Calculated properties

With OFR2, we obtain for tetragonal Cu₄Si [#87] (+1% [110] uniaxial strain, lateral dimensions fixed) a DOS near E_F (about ±0.2 eV) of 0.259 states/eV per atom.
With GGA-PBEsol, we obtain for tetragonal Ru₃Ir₄ [#139] a DOS near E_F (about ±0.2 eV) of 0.912 states/eV per atom.
Calculations on tetragonal NpOSe [#129] (uniaxial strain ε = +1.6% along [100]) with r²SCAN (remark: doubtful: the cells may be in different spin or electronic states, so their differences needn't come from the stated change) yield a DOS near E_F (about ±0.2 eV) of 0.880 states/eV per atom, a spin polarization near E_F of 98.55 % and a maximum local spin moment of 3.186 μ_B.
With LDA, we obtain for trigonal Sc₃TiSn₂N₂ [#156] a DOS near E_F (about ±0.2 eV) of 0.406 states/eV per atom.
Calculations on tetragonal Ag₈Ni [#139] ((001) in-plane biaxial strain of -1.5%) with LDA yield a DOS near E_F (about ±0.2 eV) of 0.337 states/eV per atom.
Calculations on tetragonal Sn₄HgSeTe₄ [#107] (sheared by +1.5% between the [110] and [001] axes) with r2SCAN+rVV10 yield a DOS near E_F (about ±0.2 eV) of 0.258 states/eV per atom.
With GGA-PBEsol, we obtain for trigonal ordered Ba₀.₅Ca₀.₅HgAs [#164] a DOS near E_F (about ±0.2 eV) of 0.355 states/eV per atom.
Calculations on tetragonal Rh₂CoAs [#139] with r²SCAN yield a DOS near E_F (about ±0.2 eV) of 0.369 states/eV per atom, a Fermi-surface average of v_F of 5.386 10⁵ m/s, a spin polarization near E_F of 12.48 %, a maximum local spin moment of 1.947 μ_B and an orbital part of the moment on the most strongly magnetic element of 0.072 μ_B.
With rMS-RPBEl, we obtain for LiSe8 [Cm] (remark: doubtful: the average over energy may be far from the value at the Fermi level itself, and can even change the other way) a DOS near E_F (about ±0.2 eV) of 0.255 states/eV per atom.
Calculations on trigonal Mn₂Fe₃Al₄ [#164] (under 4 GPa pressure) with GGA-PBEsol yield a DOS near E_F (about ±0.2 eV) of 0.861 states/eV per atom, a spin polarization near E_F of -26.00 % and a maximum local spin moment of 1.631 μ_B.
Calculations on rhombohedral ReWS₄ [#160] with rev-vdW-DF2 (remark: doubtful: the average over energy may be far from the value at the Fermi level itself, and can even change the other way) yield a DOS near E_F (about ±0.2 eV) of 0.675 states/eV per atom.
Calculations on rhombohedral Mg₂PtGaO₆ [#146] with SG4 yield a DOS near E_F (about ±0.2 eV) of 0.503 states/eV per atom.
Calculations on cubic Mo₃Zn [#223] with HSE yield a DOS near E_F (about ±0.2 eV) of 0.495 states/eV per atom, a Hill shear modulus of 86.68 GPa, a Hill-averaged Young's modulus of 232.7 GPa, an elastic constant C11 of 427.9 GPa, an elastic constant C12 of 154.5 GPa and an elastic constant C44 of 63.35 GPa.
Calculations on tetragonal In₂AlSe₄ [#82] ((001) in-plane biaxial strain of -1.5%) with r²SCAN yield a DOS near E_F (about ±0.2 eV) of 0.330 states/eV per atom, a ΔE vs. the undeformed cell of 0.924 meV per atom and an average in-plane stress (σ_xx + σ_yy)/2 (tensile > 0) of -0.358 GPa.
With BEEF-vdW, we obtain for orthorhombic UCo₂Ni₂Sn [#44] (remark: doubtful: the average over energy may be far from the value at the Fermi level itself, and can even change the other way) a DOS near E_F (about ±0.2 eV) of 1.254 states/eV per atom.
With GGA-PBEsol, we obtain for tetragonal Cu₄Zn₅ [#139] ((001) in-plane biaxial strain of +2%) a DOS near E_F (about ±0.2 eV) of 0.226 states/eV per atom and an average in-plane stress (σ_xx + σ_yy)/2 (tensile > 0) of 1.261 GPa.